formula & space group & case & functional & result \\
\hline
FePt3Ni4 & Immm & (010) surface, 3.7 Å film & r2SCAN & average distance from each atom to its closest neighbor 2.469 angstrom; slab thickness between the outermost nuclei 2.142 angstrom; minimum nearest-neighbour distance 2.424 angstrom \\
Ca$_2$MgS$_3$ & #71 & (001) facet, 11.6 Å thin film & HSE06 & average distance from each atom to its closest neighbor 2.669 angstrom; slab thickness between the outermost nuclei 9.578 angstrom; minimum nearest-neighbour distance 2.578 angstrom \\
CaO$_4$Sr & #12 & (010) facet, 9.5 Å thin film & HSE06 & average distance from each atom to its closest neighbor 1.787 angstrom; slab thickness between the outermost nuclei 7.211 angstrom; minimum nearest-neighbour distance 1.466 angstrom \\
AuBaGa$_2$ & - & (11$\bar{2}$0)-oriented film, around 9 Å in thickness, indices relative to the ordered structure's axes, outermost Ga exchanged for In & PBEsol & average distance from each atom to its closest neighbor 2.797 angstrom; thickness excluding van der Waals radii 7.236 angstrom; nearest-neighbour separation between a substitutional atom and the host film 2.662 angstrom \\
NbO$_3$Sr & #140 & (100) facet, 8.5 Å thin film & r2SCAN & average distance from each atom to its closest neighbor 2.080 angstrom; slab thickness between the outermost nuclei 7.627 angstrom; minimum nearest-neighbour distance 1.872 angstrom \\
Rh4NiIn5 & P4/mmm & (110) surface, 4.4 Å film & r2SCAN & average distance from each atom to its closest neighbor 2.726 angstrom; slab thickness between the outermost nuclei 2.599 angstrom; minimum nearest-neighbour distance 2.646 angstrom \\
Mo$_8$NbTa$_2$ & #12 & (001) facet, 13.7 Å thin film & r2SCAN & average distance from each atom to its closest neighbor 2.669 angstrom; slab thickness between the outermost nuclei 12.73 angstrom; minimum nearest-neighbour distance 2.489 angstrom \\
Ti3ZnAl & Cmcm & (110) surface, 7.6 Å film & r2SCAN & average distance from each atom to its closest neighbor 2.723 angstrom; slab thickness between the outermost nuclei 7.133 angstrom; minimum nearest-neighbour distance 2.685 angstrom \\